Q: What does r2SCAN meta-GGA give for a Zn atom (bonded to 4 O; to 5 O without the defect; 2.35 Å from the defect) at an O vacancy (charge +2; the missing O was bonded to 1 In and 2 Zn; nearest metals In at 2.2 Å, Zn at 2.4 Å, Zn at 2.5 Å, Ga at 2.7 Å and Ga at 2.8 Å) in InGaZnO₄ with an amorphous structure (remark: such values missed their lab check; a learned potential made the glass)?
A: The quadrupole coupling C_Q of ⁶⁷Zn is -16.5 MHz and the field-gradient asymmetry η is 0.78.